First-principles data

Task: estimate the r²SCAN+rVV10 result for Cl3Fr4I (space group Cmmm).
Answer: mean Bader charge (Fr) 0.85 e, mean Bader charge (I) -0.80 e and mean Bader charge (Cl) -0.87 e